First-principles data

r2SCAN+U+rVV10 predicts that V3IBr7 (Cm) has an in-plane effective mass of holes of 6.3 m0, a valence band DOS mass of 11 m0, a valence-band effective DOS at 300 K of 8.8e+20 per cm³, an energy separation to the next valence band of the same spin of 0.20 eV and a splitting between the highest spin-up and highest spin-down valence states of 1.26 eV.
r2SCAN+rVV10 gives monoclinic C10H8CuN10 (P2_1/c) an in-plane effective mass of holes of 6.8 m0, a valence band DOS mass of 4.9 m0, a valence-band effective DOS at 300 K of 2.7e+20 per cm³, an energy separation to the next valence band of the same spin of 0.00 eV and a splitting between the highest spin-up and highest spin-down valence states of 0.09 eV.
r2SCAN+U+rVV10 gives monoclinic CeVBr6 (C2/m) an in-plane effective mass of holes of 2.0 m0, a valence band DOS mass of 1.6 m0, a valence-band effective DOS at 300 K of 4.9e+19 per cm³, an energy separation to the next valence band of the same spin of 0.05 eV and a splitting between the highest spin-up and highest spin-down valence states of 0.99 eV.
r2SCAN+U+rVV10 predicts that monoclinic TmCrCl6 (C2) has an in-plane effective mass of holes of 5.5 m0, a valence band DOS mass of 3.8 m0, a valence-band effective DOS at 300 K of 1.9e+20 per cm³, an energy separation to the next valence band of the same spin of 0.10 eV and a splitting between the highest spin-up and highest spin-down valence states of 0.30 eV.
DFT (r2SCAN) predicts that triclinic AuIrF6 (P-1) has an in-plane effective mass of holes of 2.3 m0, a valence band DOS mass of 7.0 m0, a valence-band effective DOS at 300 K of 4.6e+20 per cm³, an energy separation to the next valence band of the same spin of 0.24 eV and a splitting between the highest spin-up and highest spin-down valence states of 0.10 eV.
r2SCAN+U predicts that CoSnF4 (C2) has an in-plane effective mass of holes of 4.5 m0, a valence band DOS mass of 5.8 m0, a valence-band effective DOS at 300 K of 3.5e+20 per cm³, an energy separation to the next valence band of the same spin of 0.11 eV and a splitting between the highest spin-up and highest spin-down valence states of 0.02 eV.
r2SCAN+rVV10 predicts that monoclinic CdPuO2(TeO3)2 (C2/m) has an in-plane effective mass of holes of 6.6 m0, a valence band DOS mass of 6.4 m0, a valence-band effective DOS at 300 K of 4.1e+20 per cm³, an energy separation to the next valence band of the same spin of 0.00 eV and a splitting between the highest spin-up and highest spin-down valence states of 0.02 eV.
r2SCAN+U predicts that orthorhombic Tl2InMoF6 (Pmmn) has an in-plane effective mass of holes of 2.5 m0, a valence band DOS mass of 2.3 m0, a valence-band effective DOS at 300 K of 8.7e+19 per cm³, an energy separation to the next valence band of the same spin of 0.00 eV and a splitting between the highest spin-up and highest spin-down valence states of 0.30 eV.